Calculated properties

[DD-RSH-CAM] fluorite CaF₂, interstitial N (Nᵢ) (remark: a lower state may be missing; the guest may have taken a host atom's site; the host's gap may be too wide; this method missed its lab check): transition level above valence band (-2/-3) = 11.37 eV, transition level below conduction band (-2/-3) = 1.97 eV
[scalar-relativistic r2SCAN] isolated neutral Ti–Zr atom pair, lowest-energy electronic solution found, interaction potential in units of the bare nucleus–nucleus Coulomb energy (remark: not checked against measurements): screening function (0.25 Å apart) = 0.182, screening function (0.3 Å apart) = 0.145, screening function (0.35 Å apart) = 0.115, screening function (0.4 Å apart) = 0.0906, screening function (0.45 Å apart) = 0.0728, screening function (0.5 Å apart) = 0.0596
[rev-vdW-DF2] C₂H₄ on the (211) surface of iridium (remark: this method missed its lab check on binding energies): harmonic free energy of adsorption at 10 Pa (200 °C) = -0.80 eV, harmonic free energy of adsorption at 10 Pa (300 °C) = -0.55 eV, harmonic free energy of adsorption at 10 Pa (400 °C) = -0.31 eV
[HSE06 hybrid DFT] 3C-SiC [F-43m], Zn on Si's site, neutral, 2 unpaired electrons (remark: rough, as its spin state depends on the k-points): on-site force constant of Zn (softest direction) = 6.3 eV/Å², on-site force constant of Zn (intermediate direction) = 6.3 eV/Å², on-site force constant of Zn (stiffest direction) = 15.7 eV/Å²